Task: estimate the DFT (LDA) result for MoGaO3 (P21/m) (remark: not the ground state).
Answer: magnetization M 0.00 μ_B/atom